Computed values

| Crystal | Symmetry | System | Method | Remark | Number of unpaired electrons (q = +1) | Number of unpaired electrons (q = 0) | Number of unpaired electrons (q = -1) |
|---|---|---|---|---|---|---|---|
| K-phase NO$_{2}$SiY | C2/c | Eu substitutional on Y, site 4a at 0 0 0 | r²SCAN with HSE06 band edges | By its imaginary polar vibration the perfect crystal would distort at 0 K, and these numbers are for the undistorted form | 5 | 6 | 7 |